r2SCAN+U predicts that Tl₃Mn₂SnF₉ in P3̄m1 has a mean atoms-in-molecules (AIM) basin volume for Tl of 28.1 Å3, a mean atoms-in-molecules (AIM) basin volume for Mn of 9.6 Å3, a mean atoms-in-molecules (AIM) basin volume for Sn of 18.1 Å3 and a mean atoms-in-molecules (AIM) basin volume for F of 14.5 Å3. r2SCAN predicts that Ti₂Co₁₂P₇ in P6̄ has a net magnetic moment μ of 0.35 μB per atom. r2SCAN predicts that CaAl₂Si₃O₁₀ in Cc has a shear modulus of 27.2 GPa, a Young's modulus of 67.4 GPa, a transverse contraction ratio of 0.24, a density ρ of 2.46 g/cc, a bulk modulus B of 37.9 GPa and a Ranganathan–Ostoja-Starzewski anisotropy index of 1.6. r2SCAN gives Co3Zn2Ga2 in R-3m a net magnetic moment μ of 0.00 μB per atom.